Simulation summary

PBEsol gives Ta3W2Mo in No. 156 a bulk modulus of 257 GPa.

SevenNet-l3i5 (machine-learned potential) gives Ti2WMn3 in No. 123 a bulk modulus of 253 GPa.

PBEsol gives RuFeSi in No. 63 a bulk modulus of 232 GPa.

SevenNet-0 (machine-learned potential) predicts that CrMoAg6S8 in No. 38 has a bulk modulus of 52 GPa.